Simulation summary

r2SCAN+rVV10 gives orthorhombic PaCs3Te4 (#65) a calculated spin-orbit-corrected direct band-gap energy of 0.73 eV.
r2SCAN+rVV10 gives C14H20BClFeOSn (P-1) a calculated spin-orbit-corrected direct band-gap energy of 2.91 eV.
r2SCAN+rVV10 predicts that orthorhombic ZnAg2I3Br (#31) has a calculated spin-orbit-corrected direct band-gap energy of 2.32 eV.
r2SCAN+rVV10 predicts that TlIn2GaSe4 (I222) has a calculated spin-orbit-corrected direct band-gap energy of 0.28 eV.
r²SCAN gives strontium pyroantimonate weberite a calculated spin-orbit-corrected direct band-gap energy of 2.63 eV.
r²SCAN gives monoclinic ZnTl2K2F6 (#12) a calculated spin-orbit-corrected direct band-gap energy of 3.97 eV.
r2SCAN+rVV10 predicts that orthorhombic AgAcPb2S4 (#63) has a calculated spin-orbit-corrected direct band-gap energy of 1.21 eV.
r2SCAN+rVV10 gives orthorhombic Pb2Cs3Br4Cl3 (#44) a calculated spin-orbit-corrected direct band-gap energy of 1.51 eV.
r2SCAN+rVV10 predicts that orthorhombic AgCs2I5 (#69) has a calculated spin-orbit-corrected direct band-gap energy of 1.30 eV.
r2SCAN+rVV10 predicts that Rb4I3Cl (Cmmm) has a calculated spin-orbit-corrected direct band-gap energy of 4.01 eV.
r2SCAN+rVV10 gives orthorhombic TlRb2GeBr5 (#36) a calculated spin-orbit-corrected direct band-gap energy of 1.97 eV.
r2SCAN+rVV10 gives monoclinic TaTe2Cl2 (#12) a calculated spin-orbit-corrected direct band-gap energy of 0.20 eV.
r2SCAN+rVV10 predicts that trigonal ScHgCsBr6 (#149) has a calculated spin-orbit-corrected direct band-gap energy of 2.43 eV.
r2SCAN+rVV10 predicts that tetragonal SnBeTl2Te4 (#121) has a calculated spin-orbit-corrected direct band-gap energy of 0.63 eV.
r²SCAN gives cubic SrRa2TeO6 (#225) a calculated spin-orbit-corrected direct band-gap energy of 3.99 eV.
r²SCAN predicts that cubic Ta4ZnS8 (#216) has a calculated spin-orbit-corrected direct band-gap energy of 0.27 eV.
r²SCAN gives monoclinic AlBiGeO5 (#15) a calculated spin-orbit-corrected direct band-gap energy of 2.61 eV.
r²SCAN predicts that orthorhombic HfCa2S4 (#55) has a calculated spin-orbit-corrected direct band-gap energy of 1.78 eV.
r2SCAN+rVV10 gives Tl2TiI2Br4 (I4/mmm) a calculated spin-orbit-corrected direct band-gap energy of 1.31 eV.
r²SCAN gives orthorhombic potassium monouranate (K2UO4) (#55) a calculated spin-orbit-corrected direct band-gap energy of 2.00 eV.
r2SCAN+rVV10 gives tetragonal GaLiPo2 (#122) a calculated spin-orbit-corrected direct band-gap energy of 0.35 eV.
r²SCAN gives cubic AuLaBa2O6 (#225) a calculated spin-orbit-corrected direct band-gap energy of 2.26 eV.
r²SCAN predicts that HgGe(PO4)2 (C2/m) has a calculated spin-orbit-corrected direct band-gap energy of 3.38 eV.
r²SCAN predicts that Na2Te2O5 (C2/c) has a calculated spin-orbit-corrected direct band-gap energy of 3.35 eV.